## the gas-phase dissociative ionization e⁻ + SiMe2Ph → SiMePh + CH3⁺ + 2 e⁻
B2GP-PLYP-D3(BJ)//ωB97X-D3(BJ) results
remark: not checked against measurements
0 K thermochemical threshold energy: 12.39 eV

## gas-phase DEA reaction MoFCl₃ + e⁻ → MoFCl₂ + Cl⁻
CCSD(T)//ωB97X-D3(BJ) results
remark: not checked against measurements
0 K thermochemical threshold energy: -0.22 eV

## gas-phase dissociative ionization e⁻ + Ta(tBu)Cl4 → TaCl4 + tBu⁺ + 2 e⁻
PBE0-D3(BJ)//ωB97X-D3(BJ) results
remark: not checked against measurements
0 K thermochemical threshold energy: 8.54 eV

## gas-phase electron-impact dissociative ionization e + InCl₃(AsH₃) → InCl₃⁺ + AsH₃ + 2e
PBE0-D3(BJ)//ωB97X-D3(BJ) results
remark: not checked against measurements
0 K thermochemical threshold energy: 11.44 eV